Computed values

Hf on Si's site near the interface of pseudomorphic Si0.75Ge0.25 on Si(001), 2.0 Å into the Si from interface 1, at a site bonded to 4 Si / HISS (remark: one site in one model; one charge is only metastable; includes a wider rearrangement of the stack) / (+2/0) charge transition level above the VBM of Si0.75Ge0.25: -0.31 eV
SiO2 on biaxially strained Si0.75Ge0.25(001) (in-plane lattice constant of Si), Si dangling bond (backed by two Si and one Ge, a model of the Pb1 centre) with added S near the interface, d_int = 1.0 Å (in Si0.75Ge0.25, from interface #1) / HSE06 (remark: one site in one model; a lower structure may be missing; the passivant also bonds to other atoms; its rebonding leaves an atom further out short of a bond; its depth differs with its charge; this method missed its lab check) / (+1/0) charge transition level above the VBM of Si0.75Ge0.25: 0.02 eV / (0/-1) charge transition level above the VBM of Si0.75Ge0.25: 0.78 eV